DFT results

ordered Ba0.375Sr0.625 in I4/mmm by DFT (r2SCAN) → ΔH_mix from the Fm-3m end members Sr and Ba 0.477 meV atom⁻¹